Calculated properties

Within HSE06, a (011)-oriented double perovskite LiSm2OsO6 surface (outermost layer half a plane of Li, subsurface O, from the bulk band edges) (remark: 4f levels left out) is found to have a VBM depth below vacuum of 4.69 eV.
Within r2SCAN+U, a (11-20)-oriented Cs2NaCrF6 surface in R-3m (outermost layer 2 F, subsurface Cs2NaCrF2, from the bulk band edges) is found to have a VBM depth below vacuum of 6.40 eV.
Within HSE06, the (001) surface of Y4Hf3O12 in P-1 (ending in 2 O over Hf, from the bulk band edges) is found to have a VBM depth below vacuum of 7.80 eV.
Within HSE06, a (10-14)-oriented rhombohedral LaGaO3 surface in R-3c (outermost layer O, subsurface LaGaO, from the bulk band edges) is found to have a VBM depth below vacuum of 7.44 eV.
Within HSE06, the (0001) surface of InAlW2O8 in P-3m1 (ending in half a plane of In over O, from the bulk band edges) is found to have a VBM depth below vacuum of 6.92 eV.
The (010) surface of ErMn2O5 in Pbam (ending in Mn over O, from the bulk band edges) was studied in r2SCAN+U (remark: 4f levels left out), where its VBM depth below vacuum equals 5.57 eV.
Within HSE06, a (210)-oriented NaPrTe2 surface in Fd-3m (outermost layer NaPrTe2, subsurface NaPrTe2, from the bulk band edges) (remark: 4f levels left out) is found to have a VBM depth below vacuum of 5.20 eV.
Within r2SCAN, a (001)-oriented AgCrF7 surface in Pnma (outermost layer 2 F (out of CrF2), subsurface F, Cr (out of CrF2), F, 2 F, F, Ag, Ag, F, 2 F, F, CrF2, F, F and CrF2, from the bulk band edges) is found to have a VBM depth below vacuum of 8.84 eV.
Within HSE06, a (10-2)-oriented Mn3(PO4)2 surface in P2_1/c (outermost layer O, subsurface MnO, from the bulk band edges) is found to have a VBM depth below vacuum of 7.24 eV.
Within HSE06, the (010) surface of BaPr2NiO5 in Immm (ending in 2 O over BaPr2NiO, from the bulk band edges) (remark: 4f levels left out) is found to have a VBM depth below vacuum of 5.99 eV.
Within r2SCAN, a (001)-oriented SrZnTeO5 surface in C2/c (outermost layer half a plane of SrZnO, subsurface 2 O, from the bulk band edges) is found to have a VBM depth below vacuum of 5.95 eV.
a (0001)-oriented Mg3Ta6O11 surface in P-3m1 (outermost layer Mg, subsurface 3 O, from the bulk band edges) was studied in HSE06, where its VBM depth below vacuum equals 3.74 eV.
Within r2SCAN+rVV10, a (10-3)-oriented SbAs3Te6 surface in P2_1/m (outermost layer Te, subsurface AsTe, Sb, half a plane of Te and 2 Te, from the bulk band edges) is found to have a VBM depth below vacuum of 4.78 eV.
a (100)-oriented CaYCuTe3 surface in P2_1/m (outermost layer CuTe, subsurface Ca, from the bulk band edges) was studied in HSE06, where its VBM depth below vacuum equals 6.25 eV.
Within r2SCAN, the (120) surface of wadsleyite (Mg2SiO4) in Imma (ending in 2 O (out of Mg4O8) over Si, Mg4O6 (out of Mg4O8) and Si, from the bulk band edges) is found to have a VBM depth below vacuum of 7.13 eV.
Within r2SCAN, a (11-20)-oriented La3AgSnS7 surface in P6_3 (outermost layer half a plane of Ag2Sn2S2, subsurface 2 S, from the bulk band edges) is found to have a VBM depth below vacuum of 5.75 eV.